{"compound": "Ta2Ni3Ir", "space_group": "R-3m", "method": "vdW-DF-C09", "remark": "doubtful: the average over energy may be far from the value at the Fermi level itself, and can even change the other way", "density of states N(E) averaged over approximately EF ± 0.2 eV [states/eV per atom]": 1.066}